DFT results

transition-state theory on HSE06-D3(BJ)//r2SCAN+rVV10 with a ωB97M-V cluster correction gives the etch step (*Si)(*SiH)2Si• + CF3I(g) → (*Si)(*SiH)2SiI + CF3(g) (the dangling bond taking I from CF3I) on H-terminated Si(110) (one H per surface Si atom) (1.25 nm² supercell) (remark: r2SCAN+rVV10 missed its lab check on barriers; a barrierless path may exist; semilocal DFT tends to lower or remove radicals' barriers; the saddle may be that of another motion) a log10 of the rate of crossing the barrier in s⁻¹ (from the gas at 1 Torr, per free site, 250 °C) of 3.2 and a log10 of the rate of crossing the barrier in s⁻¹ (from the gas at 1 Torr, per free site, 600 °C) of 2.6.